First-principles data

HSE06@PBE gives monoclinic GeSi2O6 (C2, No. 5) a calculated E_gap of 6.49 eV.